At the PBE level, vanadium incorporated on the Ta sublattice in hexagonal CrTaSe₄ [P-6m2] (on 1 of 4 sublattice sites) shows an average DOS within approximately ±0.4 eV of the Fermi level of 0.469 states/eV per atom, a net spin magnetization integrated over the cell of 0.000 μ_B and a largest on-site spin moment of 0.000 μ_B.
According to PBEsol, Pb incorporated on the Nb sublattice in tetragonal TiNbCN [P4/mmm] (on 1 of 8 sublattice sites) has an average DOS within approximately ±0.4 eV of the Fermi level of 0.383 states/eV per atom.
According to PBE, Pb incorporated on the Ga sublattice (site 3 of 4) in triclinic Li₂Ga₂AlGe [P1] (on 1 of 8 sublattice sites) has an average DOS within approximately ±0.4 eV of the Fermi level of 0.219 states/eV per atom.
At the optB88-vdW level, monoclinic SrPd₂As₂ [P2/m] shows an average DOS within approximately ±0.4 eV of the Fermi level of 0.383 states/eV per atom.
According to r2SCAN, Hf incorporated on the Zr sublattice in C16 Zr₂Ni (on 1 of 16 sublattice sites) has an average DOS within approximately ±0.4 eV of the Fermi level of 1.070 states/eV per atom.
According to PBE+D3(BJ), P substituting for Te in NbReS3Te [P3m1] (1 in 4) (remark: doubtful: the average over energy may be far from the value at the Fermi level itself, and can even change the other way) has an average DOS within approximately ±0.4 eV of the Fermi level of 0.537 states/eV per atom.
At the PBE level, monoclinic ZrSnSe₄ [P2/m] shows an average DOS within approximately ±0.4 eV of the Fermi level of 0.244 states/eV per atom.
At the PBE+D3(BJ) level, a neutral Ti-on-Te antisite in WTiS2Te2 [P-6m2] (24-atom cell) shows an average DOS within approximately ±0.4 eV of the Fermi level of 0.510 states/eV per atom, a spin polarisation in the vicinity of the Fermi level of 0.19 % and a largest on-site spin moment of 0.518 μ_B.